| formula | space group | system | functional | remark | result |
|---|---|---|---|---|---|
| SiH4(ads) on Ni(111) | - | - | RPBE//rev-vdW-DF2 | the same calculation in rev-vdW-DF2 missed its lab check; some starts fell apart, so it may be short-lived | adsorption energy, with more negative values meaning stronger binding -1.00 eV |
| Si(100)-(2×1), with one H on each dimer atom | - | Si atom (in C3H7Cl2Si; bonded to C and 2 Cl, and to Si of the surface) of the adsorbed product of the step Si-H* + Si(nPr)Cl3 → Si-Si(nPr)Cl2* + HCl, coverage 0.85 per nm² | PBEsol ΔSCF on r²SCAN+rVV10 geometries | not checked against measurements; the product may have lower forms | core-level Si 2p3/2 binding-energy shift (relative to Si bonded to C and 3 Cl in gaseous Si(nPr)Cl3) -2.66 eV |
| single Ru adatom on free-standing pristine graphene under 2% biaxial tensile strain | - | - | r²SCAN+rVV10 | not checked against measurements; the saddle is unconfirmed; assumes that the spin changes freely | energy barrier for passing through the monolayer from the landing site 7.46 eV |
| clean cobalt (0001) surface | - | reaction C4H9S* → C4H8 + SH* at a full inhibitor layer of butanethiol (bound by BuSH → C4H9S* + ½ H2; 6.1 per nm²), cell footprint 1.47 nm² | r²SCAN+rVV10 | - | newly formed H-S bond length in the product 1.39 Å |
| a regular Si-O bond near the interface of amorphous SiO2 on amorphous InGaZnO4 (model 2) | - | 2.1 Å into the amorphous SiO2 from interface 1, total charge 0, reaction: Si-O + H2 → Si-H + H-O | HSE06 + transition-state theory with a kT/h prefactor | one path at one site in one model; may include a change elsewhere in the stack; not checked against measurements | log10 kr (s⁻¹, ZPE-corrected, T = 125 °C) 2.4; log10 kr (s⁻¹, ZPE-corrected, T = 400 °C) 6.9 |
| polar orthorhombic ZrO2 (space group 29) with cation-site Al at 6.25% and compensating O vacancies on 1.56% of the O sublattice | - | (111) film with εxx = εyy = 0% in the film plane, one Zr30Al2O63 SQS supercell, homogeneous reversal via space group Pbcm, O atoms traversing the cation planes | r²SCAN | not checked against measurements | switching barrier Eb 143.6 meV per formula unit; E_reversed − E_initial (dopants fixed in place) 15.1 meV per formula unit; switched charge density along c divided by two (Ps) 75.1 μC/cm2 |
| parallel bilayer of CdI2-type ZnCl2 on H-MoTe2 in AbA BcA stacking | - | stacking written from the bottom layer up, anion sites capitalized, lattice mismatch fully accommodated by strain | HSE06-D3(BJ) on r²SCAN+rVV10 geometries | not checked against measurements | change in electrostatic potential from the bottom vacuum to the top vacuum 117.9 mV |
| iridium | Fm-3m | suspended (100)-oriented film, 2.31 nm in thickness,, thickness 12 ML, temperature 300 K, current direction [011] | PBEsol + non-self-consistent spin-orbit coupling on rescaled r²SCAN geometries | not checked against measurements | Sharvin conductance per width GSh/W at a Fermi-level offset of -0.2 eV 42.8 G₀/nm; Sharvin conductance per width GSh/W at a Fermi-level offset of -0.1 eV 42.5 G₀/nm; Sharvin conductance per width GSh/W at a Fermi-level offset of +0.1 eV 44.3 G₀/nm; Sharvin conductance per width GSh/W at a Fermi-level offset of +0.2 eV 44.0 G₀/nm |